La3ScSb2 (lanthanum scandium antimonide) (space group No. 115) by r2SCAN -> atomic volume 31.6 Å^3/atom
BaSeO3 (space group Pm-3m) by r2SCAN+rVV10 -> atomic volume 13.6 Å^3/atom
ZnAl2 (space group P-3m1) by r2SCAN -> atomic volume 15.5 Å^3/atom
La2YAl (space group Cmcm) by r2SCAN -> atomic volume 29.7 Å^3/atom
CaGa2As2 (calcium gallium arsenide) (space group No. 166) by r2SCAN+rVV10 -> atomic volume 22.6 Å^3/atom
Cs2YAcO4 (cesium yttrium actinium oxide) (space group No. 156) by PBEsol -> atomic volume 20.1 Å^3/atom
In-Pb compound In3Pb (space group No. 221) by r2SCAN+rVV10 -> atomic volume 27.1 Å^3/atom
TaO2I (space group No. 63) by r2SCAN+rVV10 -> atomic volume 20.8 Å^3/atom